Simulation summary

DFT-r2SCAN gives a free-standing 0.93 nm diameter [001] nanowire of ZrSi₂ (space group Cmcm, no. 63) (15 atoms per repeat, as Zr5Si10) (remark: partly reconstructed from the ideal cut; magnetic here, unlike the bulk, perhaps spuriously) a largest atomic moment, m_max of 0.38 μB, an algebraically smallest magnetic moment on any atom (largest moment defined as positive) of -0.02 μB and a sum of local magnetic moments per 15-atom cell of 0.44 μB.
DFT-r2SCAN predicts that a free-standing 1.47 nm thick (0001) film of Ta₂N (space group P-3m1, no. 164) (9 atomic layers, both faces Ta-terminated and cut 1.26 Å above the next N layer) (remark: not checked against measurements) has an energy per atom relative to the bulk crystal at 0 K of 0.351 eV per atom and an excess energy normalized by the nominal surface area at 0 K of 3.09 J/m².
rev-vdW-DF2//r2SCAN+rVV10 gives the reaction Si3H8(g) + H* → Si2H5* + SiH4(g) (exchange with a surface group; the molecule's Si atom gives one of its own H atoms to the leaving group, and takes the surface's) at a surface Ge atom on hydrogen-terminated Ge(001)-2×1 surface (2.56 nm² cell) (remark: not checked against measurements) an adsorption energy prior to reaction, negative for binding of -0.42 eV, a net reaction energy including product desorption, from separated reactants to separated products of -0.54 eV, a product-complex energy relative to the separated reactants (products adsorbed, not yet desorbed) of -0.70 eV and a product desorption energy of 0.17 eV.
optB86b-vdW on r2SCAN geometries predicts that Re_Mo in MoC (space group P-6m2, no. 187) (remark: not checked against measurements) has a heat of solution of rhenium (references: bulk Re and bulk Mo) of 0.05 eV.
HSEsol gives the Cl_O-V_O complex in Cu₂O (space group Pn-3m, no. 224) (in its lowest form at each charge) (remark: not checked against measurements) a relaxation volume at charge +1, Fermi level at the top of the valence band of 0.9 Å^3, a relaxation volume for q = +1, EF at the CBM of 4.6 Å^3, a biaxial strain coefficient of the defect formation energy ((001) plane, tensile positive), lowest value over all orientations, charge state +1, Fermi energy at the valence-band edge of -3 meV/%, a largest (most positive) strain derivative of the formation energy among defect orientations, (001) biaxial tension, charge state +1, Fermi level at the valence band maximum of 1 meV/%, a strain derivative of the defect formation energy for uniaxial stress along [110] (tensile strain positive), charge state +1, EF at the VBM, minimum over defect orientations of -6 meV/% and a maximum strain derivative of the defect formation energy over orientations, uniaxial tension along [110], charge state +1, Fermi level at the VBM of 4 meV/%.
ωB97M-V/SMD//B3LYP-D4 predicts that nucleophilic cleavage of the Si–O bond in SiH₃-OH by aqueous F⁻ (3 further explicit waters, etchant at 1 mol/L, associative path) (remark: this method missed its lab check) has a relative electronic energy of TS1 (Si–F bond forming, separated reactants = 0) of -24.5 kJ mol⁻¹ and an electronic energy of the product complex relative to the isolated reactants of 37.6 kJ mol⁻¹.
ωB97M-V/SMD//B3LYP-D4 predicts that the aqueous cleavage of the Ge-Si bond of Ge(SiH3)2(OH)-SiH3 (a cluster model of SiGe) by OH⁻ with N(CH3)4⁺ (3 further explicit waters, etchant at 1 mol/L, its parts already together, associative path) (remark: this method missed its lab check; the change with temperature is unreliable; ωB97M-V's barriers for Ge and SiGe are far above those from measured etch rates) has a largest free energy barrier at 80 °C measured from the reactants or any preceding minimum of 94.9 kJ mol⁻¹ and a base-10 logarithm of the per-bond Eyring rate in s⁻¹ at 80 °C and a pre-associated etchant concentration of 1 mol L⁻¹ of -1.2.
RPBE predicts that diffusion of Mo along the Ru(0001)–TiN(111) coincidence boundary, TiN being N-terminated (matched at 16:13 surface cells, rotated by 13.9°, TiN strained by 0.3% and 0.3%) (remark: the same calculation in r2SCAN missed its lab check; an idealized interface) has an energy of the segregated solute minus that at its most stable site in bulk Ru of -0.95 eV.
HSE06 ΔSCF on r2SCAN geometries gives a Zn atom (neighbours O at 1.77 and 1.80 Å; nearest metal Zn at 2.86 Å; 2.45 Å from the defect) at an O vacancy (charge +2; the missing O was bonded to 1 Ga and 2 Zn; nearest metals Ga at 1.8 Å, Zn at 2.1 Å, Zn at 2.5 Å, Zn at 3.2 Å and Zn at 3.6 Å) in amorphous Ga-Zn oxide (Ga:Zn = 1:5) (remark: not checked against measurements; a learned potential made the glass; without the cell's charged background, about 0.2 eV higher per unit of positive charge) a Zn 2p core-level shift (CLS) from the mean Zn binding energy in the pristine film of 1.14 eV.
r2SCAN on HSE06 geometries gives the C_N-C_N complex in sinoite (Si₂N₂O) (charge -1, spin 1/2, about C1 symmetry, nucleus: N with 3 Si at 1.71 to 1.75 Å, 5.53 Å from the atom with the most spin) a quadrupolar coupling constant CQ for nitrogen-14 of -2.14 MHz and an atomic spin population (Voronoi partitioning) of 0.015 electrons.
DD-PBE0 on HSE06 geometries predicts that Zr_Mg in B1 MgO (charge +1, spin 1/2, about D4h symmetry, nucleus: Zr with 6 O at 2.10 to 2.18 Å, part of the defect and with the most spin) (remark: not checked against measurements) has a CQ(⁹¹Zr) of -15.3 MHz.
RPBE//rev-vdW-DF2 gives SiH₃N(CH₃)₂* dissociation into SiH₂N(CH₃)₂* and H* on the Si-terminated (112) surface of tetragonal WSi₂ with 8.0 preadsorbed Cl atoms per nm² (1.24 nm² cell) (remark: the layer has a lower arrangement that the search missed; the surface itself rearranges; may include a further rebuilding of the surface) an energy of the activated complex relative to the reactant in the gas phase of 2.57 eV.
DFT-r2SCAN gives the Cl_C-Ga_Si complex in 4H-SiC (space group P6₃mc, no. 186) (4H polytype, charge -2, on the C site with 4 Si at 1.88 to 1.90 Å and the Si site with 4 C at 1.88 to 1.89 Å) a ⟨q_Bader⟩ over 3 C atoms at 2.4 Å from the defect centre of -2.53 e, a net Bader charge of one silicon atom located 2.7 Å from the centre of the defect of 2.77 e, a ⟨q_Bader⟩ over 2 Si atoms at 3.1 Å from the defect centre of 1.92 e, a net Bader charge of one silicon atom located 3.2 Å from the centre of the defect of 2.80 e, a net Bader charge of one carbon atom located 3.3 Å from the centre of the defect of -2.79 e and a ⟨q_Bader⟩ over 2 C atoms at 3.8 Å from the defect centre of -2.84 e.
transition-state theory on HSE06-D3(BJ)//r2SCAN+rVV10 gives the reaction OH* + H2S → SH* + H2O (surface group's replacement) on hydroxylated rutile SnO2(110), with 4.7 terminal OH and 4.7 bridging OH per nm² (1.29 nm² cell) (remark: not checked against measurements; sensitive to the slab's thickness) a log10 of the rate coefficient in s⁻¹ for crossing the barrier out of the adsorbed state at 300 °C of 1.1 and a log10 of the rate coefficient in s⁻¹ for crossing the barrier out of the adsorbed state at 400 °C of 2.7.
RPBE on rescaled r2SCAN geometries predicts that P trapped at a vacancy of Al in TiAl₃ (space group I4/mmm, no. 139) (the lowest of the inequivalent Al sites, P next to 4 Ti and 8 Al, including the vacancy's formation, P taken from PH3 with release of H2, removed Al referred to the pure element) (remark: not checked against measurements) has an energy of solution ΔE_sol (ZPE not included) of -0.26 eV and a solution energy E_sol with r²SCAN ZPE of -0.44 eV.
PBE0-D3(BJ)//ωB97X-D3(BJ) predicts that the gas-phase dissociative electron attachment e⁻ + Ti(CH2tBu)Cl3 → TiCl3 + CH2tBu⁻ (remark: not checked against measurements) has a 0 K thermochemical threshold energy of 2.12 eV.
DD-r2SCAN gives the Al_Hf-Sn_Hf complex in monoclinic HfO₂ (space group P2₁/c, no. 14) (in its lowest form at each charge) (remark: not checked against measurements) a min eig(Pij), elastic dipole tensor, q = -1, EF − E_VBM = 0 (positive for expansion) of -17.0 eV, a middle eigenvalue of the elastic dipole tensor, charge state -1, EF at the valence band maximum (positive for lattice expansion) of -5.7 eV and a highest elastic dipole principal value for the defect with charge -1, Fermi level at the top of the valence band (expansion positive) of 2.6 eV.
rev-vdW-DF2 gives an ordered monolayer of the thiol C8H18S (R-SH → RS* + H*, R = octyl, H* on a surface anion) on bare tetragonal SrTiO3(001), TiO2-ended (remark: not checked against measurements; a small difference, which magnifies errors; at one density or more, protons moved, so the layer isn't quite the equation's product) an incremental reaction energy per added molecule (3.30 → 4.95 nm⁻², negative if exothermic) of -1.7 eV.
DD-PBE0 on r2SCAN geometries predicts that W dissolved interstitially in amorphous silicon nitride SiN:H with 20% H (charge +4, Fermi level at mid-gap, mean over cells' lowest sites) (remark: not checked against measurements; the glass is a bond-switching model; the guest binds to a flaw of the glass in some cells) has a solution energy referenced to the isolated W atom of 0.33 eV.
PBEsol on HSE06 geometries predicts that Ru_Ga in alpha-GaN (charge +2, spin 1/2, about Cs symmetry, nucleus: Ga with 4 N at 1.92 to 2.07 Å, 3.19 Å from the atom with the most spin) has a ⁶⁹Ga quadrupole coupling constant of 36.7 MHz and an atomic spin population (Voronoi partitioning) of 0.014 electrons.
DD-PBE0 on HSE06 geometries gives In_P in cubic InP (space group F-43m, no. 216) (charge -1, spin 1/2, about Cs symmetry, nucleus: In with 3 P at 2.56 to 2.61 Å and 1 In at 2.65 Å, 2.65 Å from the atom with the most spin, mean of 2 alike) (remark: the isotropic part lacks core polarization) a Fermi contact hyperfine parameter a of ¹¹⁵In of 135 MHz and an anisotropic ¹¹⁵In hyperfine interaction constant b (A∥ = a + 2b) of 17.5 MHz.
DFT-r2SCAN predicts that an O atom (bonded to 1 In and 3 Zn; 2.99 Å from the defect) at an O vacancy holding two H (charge +2; as one H on metal and a hydroxyl; the missing O was bonded to 2 In and 2 Zn; nearest metals Zn at 1.9 Å, In at 2.1 Å, Zn at 2.6 Å, In at 3.0 Å and In at 3.6 Å) in amorphous In-Zn oxide (In:Zn = 1:1) (remark: not checked against measurements; a learned potential made the glass; without the cell's charged background, about 0.2 eV higher per unit of positive charge; with the core hole its sign may differ) has an O 1s binding energy shift in the initial-state approximation, relative to the O mean in the pristine film of 0.47 eV and a ΔEB(O 1s, initial state) with respect to the same site in the defect-free cell of -0.06 eV.
rev-vdW-DF2//r2SCAN+rVV10 predicts that the reaction SnH2* → Sn* + H2(g) (elimination from an adsorbed fragment; the group's H leaves with one of its own H atoms) bridging the two atoms of one dimer (Si and Si) on otherwise bare Si(001)-(2×1) (2.36 nm² cell) (remark: not checked against measurements) has an overall reaction energy, products separated of -0.07 eV.
rev-vdW-DF2 gives loss of one H atom from adsorbed HCO to the surface, forming CO* and H*, on Al-terminated Ni₂Al₃(10-11) (remark: a much lower path may exist) a C–H distance in the transition state, breaking bond of 1.59 angstrom, an imaginary frequency of the transition state (magnitude, rigid slab) of 256 cm^-1, a net charge on the adsorbate at the saddle point (Bader partitioning) of -0.98 e and a ΔE_ZPE‡ for the forward reaction of -0.16 eV.
ωB97X-D3(BJ) predicts that gaseous S(NHMe)(NEtMe)⁻ (doublet, in loosely held pieces, anion of: (ethylmethylamido)(methylamido)sulfur) (remark: the ion is at best metastable) has a zero-point energy correction of 4.399 eV.
DFT-HSE06 predicts that interstitial O near the a-Al₂O₃/a-SiO₂ interface (5.5 Å into the amorphous SiO2 from interface 1, bonded to 2 Si at charge +1, bonded to 2 Si at charge -2) (remark: one site in one model; includes a wider rearrangement of the stack; the defect moves or rebonds away from this site; not converged with the cell's size; its depth differs with its charge; this method missed its lab check) has an effective correlation energy U for defect charge q = 0 of 1.79 eV and an effective correlation energy U for defect charge q = -1 of -1.56 eV.
r2SCAN with semicore states predicts that an O atom (bonded to 1 In and 2 Ga at 1.82 to 2.22 Å) in amorphous In-Ga-Zn-O (In:Ga:Zn = 1:4:1) (defect-free, quenched sample 4) (remark: such values missed their lab check; a learned potential made the glass) has a ¹⁷O quadrupolar coupling constant C_Q of 4.30 MHz.
TASK on r2SCAN geometries gives 3C-SiC (F-43m) with Se on 1.56% of the C sites (7.6×10²⁰ cm⁻³) (periodic array of neutral dopants, at the undoped r2SCAN lattice, no spin-orbit coupling) (remark: not checked against measurements) a number of conduction electrons per impurity atom of 2.
PBEsol on HSE06 geometries gives the As_Ge-V_Ge complex in rutile GeO₂ (charge -2, spin 1/2, about C1 symmetry, nucleus: O with 2 Ge at 1.77 Å, 2.78 Å from the atom with the most spin) (remark: the sign means little, as η is near 1) a quadrupolar coupling constant χ of oxygen-17 of -6.23 MHz.
transition-state theory on r2SCAN+rVV10 predicts that an isolated Na adatom on single-layer WS₂ (remark: this method missed its lab check on barriers; only a scale, as the barrier is under 3 kT) has a single-path hopping rate in the most favourable direction at 100 °C of 2.2e+11 s⁻¹, a single-path hopping rate in the most favourable direction at 250 °C of 4.4e+11 s⁻¹ and a single-path hopping rate in the most favourable direction at 400 °C of 6.5e+11 s⁻¹.
ωB97M-V/C-PCM//B3LYP-D4 gives the aqueous cleavage of the Sn-O bond of Sn(OH)3-OSn(OH)3 (a cluster model of SnO2) by H3PO4 (no further explicit waters, etchant at 1 mol/L, a path on which the metal first binds the new group) (remark: this method missed its lab check; the metal has fewer neighbors than in many solids, so may react far more easily than its film; the metal may hold too few waters; ωB97M-V's barriers on metals are below measured ones; forms with a further bridge, which can be much lower, were left out) a largest free energy barrier at 25 °C measured from the reactants or any preceding minimum of 67.3 kJ mol⁻¹ and a log10 of the Eyring rate constant per bond (s⁻¹) at 25 °C and 1 M etchant of 1.0.
transition-state theory on PBEsol with r2SCAN+rVV10's prefactor gives a single Ta adatom at a triangular-microfacet step edge (B step) on the (111) face of Ir (remark: the same calculation in r2SCAN+rVV10 missed its lab check on barriers) a k_terrace per path for hopping (T = 25 °C) of 940 s⁻¹, a k_terrace per path for hopping (T = 100 °C) of 74000 s⁻¹, a k_terrace per path for hopping (T = 250 °C) of 1.1e+07 s⁻¹ and a k_terrace per path for hopping (T = 400 °C) of 1.7e+08 s⁻¹.